When dissolved Ni in TiSi (Pnma) (rich limits set by the pure elements or spontaneous vacancies, ignoring other compounds) is calculated with RPBE on r²SCAN geometries (remark: the same calculation in r2SCAN missed its lab check), the Ti-rich equilibrium activation enthalpy of diffusion via V_Ti, with its most stable site as the zero of energy is 8.66 eV and the equilibrium activation energy Q for diffusion via Ti vacancies in the Si-rich limit, measured from its lowest-energy site is 4.29 eV.

When solute V atoms in dititanium nitride (#136) (rich limits from the elemental reference phases or the onset of spontaneous vacancy formation, neglecting secondary compound phases) is calculated with optB86b-vdW on r²SCAN geometries (remark: the same calculation in r2SCAN missed its lab check), the Ti-rich equilibrium activation enthalpy of diffusion via V_Ti, with its most stable site as the zero of energy is 6.58 eV and the equilibrium activation energy Q for diffusion via Ti vacancies in the N-rich limit, measured from its lowest-energy site is 4.40 eV.